First-principles data

Compound & Space group & System & Functional & Remark & Result & lab value \\
\hline
Al2Mo3C & #213 & Si_C, 1 out of 4 & PBE & - & density of states within about 0.4 eV of the Fermi level 0.630 states/eV per atom & - \\
W3ReS6Se2 & Cm & - & GFN1-xTB (tight binding) & doubtful: it relaxed to a cell whose proportions differ from the given one's by over 8% & density of states within about 0.4 eV of the Fermi level 0.266 states/eV per atom & - \\
Zr2N & P42/mnm & S substituting for N, 1 in 8 & r2SCAN & - & density of states within about 0.4 eV of the Fermi level 0.439 states/eV per atom & - \\
L12 Ni3Fe & Pm-3m & Zn substituting for Ni, 1 in 24 & PBE & - & density of states within about 0.4 eV of the Fermi level 0.891 states/eV per atom; spin polarisation near the Fermi level -59.74 %; largest spin moment on one atom 2.907 μB & - \\
CuAl & #2 & Ag_Cu (site 1 of 3), 10% Ag-doped & PBEsol & - & density of states within about 0.4 eV of the Fermi level 0.217 states/eV per atom & - \\
rock-salt ZrN & #225 & O_N, 1 out of 16 & r2SCAN & - & density of states within about 0.4 eV of the Fermi level 0.304 states/eV per atom & - \\
ordered Ta0.5Nb0.5S2 & #164 & Br_S (site 1 of 4), 12.5% Br-doped & PBE+D3(BJ) & - & density of states within about 0.4 eV of the Fermi level 0.493 states/eV per atom & - \\
KP2 & Fd-3m & - & PBE & doubtful & density of states within about 0.4 eV of the Fermi level 0.597 states/eV per atom & - \\
TaNb3C2N2 & Pm & - & r2SCAN & - & density of states within about 0.4 eV of the Fermi level 0.465 states/eV per atom & - \\
Pt3TeSe5 & #156 & P_Se (site 3 of 5), 20% P-doped & rev-vdW-DF2 & doubtful: the average over energy may be far from the value at the Fermi level itself, and can even change the other way & density of states within about 0.4 eV of the Fermi level 0.327 states/eV per atom & - \\
Sn2PbCdSeTe3 & Pmmm & - & optB88-vdW & - & density of states within about 0.4 eV of the Fermi level 0.136 states/eV per atom & - \\
MnS2 & #62 & - & PBE & not the ground state & density of states within about 0.4 eV of the Fermi level 0.573 states/eV per atom; spin polarisation near the Fermi level -25.33 %; largest spin moment on one atom 2.501 μB & MnS2 (Pa-3): ordered moment = 5 μB (for Mn, 4.2 K) \\
Fe2W2Ni & Cmmm & - & PBEsol & - & density of states within about 0.4 eV of the Fermi level 1.017 states/eV per atom & - \\
TlYMg & #189 & Al_Mg, 11.1% Al-doped & SCAN & doubtful & density of states within about 0.4 eV of the Fermi level 0.328 states/eV per atom & - \\
TiGaAl & I41md & - & PBEsol & - & density of states within about 0.4 eV of the Fermi level 0.425 states/eV per atom & - \\
TaNbVN3 & Amm2 & - & PBE & - & density of states within about 0.4 eV of the Fermi level 0.161 states/eV per atom & - \\
Ti3CN2 & #139 & Vac_Ti× (next to 4 C and 2 N), 30-atom host supercell & PBEsol & - & density of states within about 0.4 eV of the Fermi level 0.313 states/eV per atom & - \\
NbTaCN & #156 & O_N, 11.1% O-doped & BLYP & - & density of states within about 0.4 eV of the Fermi level 0.472 states/eV per atom & - \\
fcc Rh & - & H_i×, 27-atom host supercell & PBEsol & - & density of states within about 0.4 eV of the Fermi level 1.302 states/eV per atom & - \\
TiZrHfN3 & #156 & Vac_N× (next to 3 Hf and 3 Zr), 24-atom host supercell & PBE & - & density of states within about 0.4 eV of the Fermi level 0.382 states/eV per atom & - \\
PbSi2 & #187 & - & PBEsol & - & density of states within about 0.4 eV of the Fermi level 0.207 states/eV per atom & - \\
ordered NiPdGe0.5Si1.5 & #6 & - & PBEsol & - & density of states within about 0.4 eV of the Fermi level 0.292 states/eV per atom; energy of mixing from Ni4GeSi3 and Pd4GeSi3 in the Pm structure 42.76 meV/atom & - \\
NiPdSi4 & #166 & - & SCAN & - & density of states within about 0.4 eV of the Fermi level 0.298 states/eV per atom & - \\
In2La6CO & #123 & - & PBE & - & density of states within about 0.4 eV of the Fermi level 0.665 states/eV per atom; shear modulus (Hill average) 38.03 GPa; Young's modulus (Hill average) 94.09 GPa; elastic constant C11 113.2 GPa; elastic constant C12 33.14 GPa; elastic constant C13 31.34 GPa & - \\
NiRu3Al4 & Im-3m & - & PBEsol & doubtful & density of states within about 0.4 eV of the Fermi level 0.535 states/eV per atom & - \\
oP10-FeB4 & - & P_B (6-fold site), 12.5% P-doped & PBE & - & density of states within about 0.4 eV of the Fermi level 0.377 states/eV per atom; spin polarisation near the Fermi level 3.27 %; net spin moment of the cell 0.460 μB; largest spin moment on one atom 0.663 μB & - \\
Si3C2 & #166 & C_Si× (next to 1 C), 40-atom host supercell & PBE & - & density of states within about 0.4 eV of the Fermi level 0.113 states/eV per atom & - \\
ordered Sn0.25Si0.75 & #166 & - & r2SCAN & - & density of states within about 0.4 eV of the Fermi level 0.070 states/eV per atom & - \\
cubic double perovskite OsNaBa2O6 & - & Zr_Ba, 1 out of 8 & r2SCAN & doubtful & density of states within about 0.4 eV of the Fermi level 0.315 states/eV per atom; spin polarisation near the Fermi level 88.50 %; net spin moment of the cell 6 μB & - \\
ordered W0.5Mo0.5N & #25 & Nb_W, 1 out of 8 & r2SCAN & - & density of states within about 0.4 eV of the Fermi level 0.512 states/eV per atom & - \\
CsCl-type LuMg & - & Vac_Mg×, 32-atom host supercell & PBEsol & - & density of states within about 0.4 eV of the Fermi level 0.998 states/eV per atom & - \\
zeta′-SnAu5 & - & As_Sn, 1 out of 4 & PBE+D3(BJ) & doubtful & density of states within about 0.4 eV of the Fermi level 0.276 states/eV per atom & - \\